Computed values

compound	symmetry	case	method	remark	result
CaO$_{8}$P$_{2}$Sr$_{2}$	R$\bar{3}$m	$\mathrm{Ge_{P}}$ defect, 1 out of 8	DD-RSH-CAM	-	net spin moment of the cell 1 μB
AlBaZn$_{2}$	R$\bar{3}$m	-	r2SCAN	-	density of states within about 0.4 eV of the Fermi level 0.596 states/eV per atom
L12 Pt$_{3}$Ti	Pm$\bar{3}$m	-	r2SCAN+SOC	-	density of states within about 0.4 eV of the Fermi level 0.649 states/eV per atom
Ca$_{2}$F$_{11}$Ni$_{2}$O	P1	pair arrangement: intermediate	r2SCAN	doubtful	lattice constant a 7.822 Å; lattice constant b 7.474 Å; lattice constant c 7.096 Å; shortest distance between the two O atoms 1.213 Å
AuBiSr (11$\bar{2}$0) surface	P6$_{3}$mc	4.8 Å slab	HSE06	-	electron affinity 2.95 eV
Ba2CaS3	Immm	(100) surface, 8.6 Å film	N12-SX	-	electron affinity 1.35 eV
CaSn4Se6	-	(100) film, about 9 Å thick (on the ordered crystal's own axes), with Te for the outermost Se	r2SCAN	-	work function 4.95 eV
NbO$_{4}$Zr	C2/m	$\mathrm{V_{Zr}}^{0}$ defect, supercell size: 36 atoms	HSEsol+SOC	-	calculated widest gap near the Fermi level 3.149 eV; calculated gap between filled and empty levels 1.518 eV
AsInP$_{2}$Se$_{6}$	P2$_{1}$	-	HSE06	-	energy of formation -0.16 eV/atom
NbO$_{9}$Sr$_{3}$Ti$_{2}$	Cmmm	$\mathrm{V_{O}}^{0}$ defect (site 4 of 4), vs. pure elements, 30 atoms/cell	mBEEF	doubtful: it includes the strain energy of another functional's geometry	defect formation energy 6.61 eV
Ag$_{3}$CaGa$_{2}$	P6/mmm	-	r2SCAN	-	lattice constant a 5.646 Å; lattice constant c 4.311 Å
Hf2NbWC4	C2/m	(010) surface, 6.3 Å film	TASK	-	work function 2.96 eV
Cr$_{4}$V$_{5}$ (100) surface	I4/mmm	8.7 Å slab	PBEsol	-	surface energy 3.77 J/m2
GeSSe	Pmm2	2D slab, number of layers: 1	LDA	-	cleavage energy 0.22 J/m2
GaInO$_{2}$ (10$\bar{1}$0) surface	R$\bar{3}$m	4.3 Å slab	r2SCAN+D4	-	surface energy 1.27 J/m2
fluorite-type AuIn$_{2}$ (311) surface	-	7.9 Å slab	HSE06	-	density of states within about 0.2 eV of the Fermi level 0.396 states/eV per atom
Ti2Pd3	Cmcm	(110) surface, 4.4 Å film	r2SCAN	-	work function 3.96 eV
Al$_{3}$Zr$_{2}$ (100) surface	Fdd2	11.9 Å slab	HSE06	-	density of states within about 0.2 eV of the Fermi level 0.443 states/eV per atom
C$_{3}$Cr$_{2}$Ta$_{2}$	C2/m	-	HSE06	doubtful: it includes the strain energy of another functional's geometry	energy of formation -0.18 eV/atom
AgGa2Al5	C2/m	Zn substituting for Ag, 1 in 4	PBEsol	-	density of states within about 0.4 eV of the Fermi level 0.352 states/eV per atom
BiSO	I4/mmm	(100) surface, 7.8 Å film	LDA	-	ionization energy 4.80 eV
Hf$_{2}$Ni$_{2}$Si$_{3}$	P2$_{1}$/m	$\mathrm{Ni_{i}}^{0}$ defect, supercell size: 28 atoms	vdW-DF2	-	density of states within about 0.4 eV of the Fermi level 0.400 states/eV per atom
Al$_{11}$Cu$_{2}$GaTi$_{2}$	P1	pair in the far arrangement	HSE06	-	density of states within about 0.4 eV of the Fermi level 0.244 states/eV per atom
PbSe$_{2}$Sr (11$\bar{2}$0) surface	R$\bar{3}$m	8.7 Å slab	LDA	-	electron affinity 2.61 eV
BiCa$_{2}$O$_{6}$Sb	R3	$\mathrm{Ca_{Sb}}^{0}$ defect, supercell size: 40 atoms	r2SCAN	-	mean outward shift of the defect site's first shell of neighbours 0.262 Å; largest shift of a host atom 0.364 Å
CaPt$_{2}$Y	Fm$\bar{3}$m	$\mathrm{Au_{Pt}}$ defect, 1 out of 16	r2SCAN+SOC	-	density of states within about 0.4 eV of the Fermi level 0.435 states/eV per atom
Ga$_{7}$InSe$_{7}$Te	P3m1	$\mathrm{Sb_{Se}}$ defect (site 3 of 7), 1 out of 21	r2SCAN+D4	doubtful: the moment doesn't fit the electron count, so bands are partly filled on this k-mesh	net spin moment of the cell 0.562 μB; largest spin moment on one atom 0.108 μB
SiV$_{7}$ (100) surface	I4/mmm	4.2 Å slab	PBEsol	-	surface energy 2.61 J/m2
Ni$_{6}$RhW (100) surface	I4/mmm	3.6 Å slab	PBEsol	-	surface energy 2.67 J/m2
Ga$_{2}$SSe	R3m	2D slab, 2L	vdW-DF-C09	doubtful	electron affinity 3.67 eV
CeSbTe	-	(001) film, about 9 Å thick	optPBE-vdW	-	net moment 0.26 μB/atom
AuSn$_{4}$ (110) surface	I4$_{1}$/a	8.8 Å slab	r2SCAN	-	density of states within about 0.2 eV of the Fermi level 0.397 states/eV per atom